Calculated properties

r²SCAN+rVV10 gives a-Zr$_{27}$Y$_{7.6}$O$_{65.4}$ (remark: a learned potential made the glass) a dens. of 5.280 g/cm³, a Young's modulus of elasticity of 122 GPa, a ⟨CN_cation⟩ of 6.37, an average bond length of 2.166 Å and a formation energy of -3.70 eV per atom.
r²SCAN+rVV10 predicts that amorphous germanium-selenium-sulfur (23 at.% Ge, 53 at.% Se and 24 at.% S) (remark: a learned potential made the glass) has a dens. of 3.679 g/cm³, a Young's modulus of elasticity of 13.2 GPa, an average number of nearest neighbors per atom of 2.46, an average bond length of 2.318 Å and a formation energy of -0.140 eV per atom.
r2SCAN gives a-La$_{19.8}$Zr$_{11.7}$Si$_{5.1}$O$_{63.4}$ (remark: a learned potential made the glass) a static dielectric constant of 22.1.
r²SCAN+rVV10 predicts that a-La$_{10.5}$Hf$_{9.5}$Si$_{7.1}$Nb$_{6.8}$O$_{66}$ (remark: a learned potential made the glass) has a dens. of 6.039 g/cm³, a Young's modulus of elasticity of 86.7 GPa, a ⟨CN_cation⟩ of 6.02, an average bond length of 2.169 Å and a formation energy of -3.43 eV per atom.
r²SCAN+rVV10 predicts that amorphous germanium-tellurium-sulfur (27 at.% Ge, 17 at.% Te and 56 at.% S) (remark: a learned potential made the glass) has a dens. of 3.320 g/cm³, a Young's modulus of elasticity of 16.6 GPa, an average number of nearest neighbors per atom of 2.55, an average bond length of 2.309 Å and a formation energy of -0.206 eV per atom.
r²SCAN with HSE06's shift predicts that a-Si$_{36.2}$Sr$_{5.4}$O$_{19.3}$N$_{39.1}$ (remark: a learned potential made the glass) has a calculated Tauc optical gap of 4.45 eV and a n (λ = 633 nm) of 1.868.
r2SCAN gives amorphous Ni67Ta33 (remark: a learned potential made the glass) a dens. of 12.69 g/cm³, an average number of nearest neighbors per atom of 12.1, an average bond length of 2.633 Å and a formation energy of -0.153 eV per atom.
a learned potential predicts that amorphous gallium-arsenic-tellurium-selenium (6 at.% Ga, 15 at.% As, 10.3 at.% Te and 68.7 at.% Se) has a dens. of 4.452 g/cm³, an atomic density of 32.38 atoms/nm³ and an average number of nearest neighbors per atom of 2.299.
r²SCAN with HSE06's shift gives amorphous As43Ge22Te35 (remark: a learned potential made the glass) a n (λ = 1550 nm) of 4.221.
r2SCAN predicts that zirconium-iron-aluminum metallic glass (53 at.% Zr, 31 at.% Fe and 16 at.% Al) (remark: a learned potential made the glass) has a dens. of 6.332 g/cm³, an average number of nearest neighbors per atom of 12.2, an average bond length of 2.961 Å and a formation energy of -0.0510 eV per atom.
r2SCAN predicts that amorphous Si72Al28 oxide (remark: a learned potential made the glass) has a formation energy of -2.948 eV per atom.
r2SCAN gives a-Sn$_{22.8}$Ga$_{9.8}$Zn$_{3.6}$O$_{63.8}$ (remark: a learned potential made the glass) a static dielectric constant of 14.1.
r²SCAN with HSE06's shift gives a-Al$_{25.7}$Sr$_{21.9}$O$_{36.1}$N$_{16.2}$ (remark: a learned potential made the glass) a calculated Tauc optical gap of 3.49 eV and a n (λ = 633 nm) of 1.883.
r²SCAN with HSE06's shift gives a-Ge$_4$Sb$_3$Te$_3$ (remark: a learned potential made the glass) a n (λ = 1550 nm) of 5.333.
r2SCAN predicts that a-Al$_{24.7}$Hf$_{7.9}$Si$_{4.9}$O$_{62.5}$ (remark: a learned potential made the glass) has a static dielectric constant of 10.3.
r²SCAN with HSE06's shift gives a-Zr0.51Hf0.29Lu0.12Ti0.08O1.94 (remark: a learned potential made the glass) a calculated Tauc optical gap of 4.48 eV and a n (λ = 633 nm) of 2.176.
r²SCAN+rVV10 predicts that a-Y$_{22.2}$Si$_{14.8}$O$_{63}$ (remark: a learned potential made the glass) has a dens. of 4.246 g/cm³, a Young's modulus of elasticity of 99.8 GPa, a ⟨CN_cation⟩ of 5.53, an average bond length of 2.118 Å and a formation energy of -3.53 eV per atom.
r2SCAN gives a-In$_{15.3}$Al$_{14.6}$Sn$_{8.4}$O$_{61.7}$ (remark: a learned potential made the glass) a static dielectric constant of 12.9.
r²SCAN+rVV10 predicts that a-Sn$_{19.2}$In$_{6.6}$Zr$_{6.3}$Al$_{2.8}$O$_{65.1}$ (remark: a learned potential made the glass) has a dens. of 6.230 g/cm³, a Young's modulus of elasticity of 126 GPa, a ⟨CN_cation⟩ of 5.85, an average bond length of 2.076 Å and a formation energy of -2.21 eV per atom.
r2SCAN predicts that amorphous Si39As15Se46 (remark: a learned potential made the glass) has a static dielectric constant of 9.04.
r²SCAN+rVV10 gives a-Hf$_{18.9}$Si$_9$Al$_{6.5}$O$_{65.6}$ (remark: a learned potential made the glass) a dens. of 6.419 g/cm³, a Young's modulus of elasticity of 113 GPa, a ⟨CN_cation⟩ of 5.32, an average bond length of 1.959 Å and a formation energy of -3.40 eV per atom.
r2SCAN gives a-Al$_{29.2}$Nb$_{4.8}$Ta$_3$O$_{63.1}$ (remark: a learned potential made the glass) a static dielectric constant of 9.94.
r2SCAN gives amorphous germanium-tellurium-selenium (32 at.% Ge, 33 at.% Te and 35 at.% Se) (remark: a learned potential made the glass) a static dielectric constant of 14.3.
r²SCAN+rVV10 gives amorphous germanium-antimony-tellurium (45 at.% Ge, 18 at.% Sb and 37 at.% Te) (remark: a learned potential made the glass) a dens. of 5.604 g/cm³, a Young's modulus of elasticity of 33.8 GPa, an average number of nearest neighbors per atom of 3.11, an average bond length of 2.679 Å and a formation energy of 0.0837 eV per atom.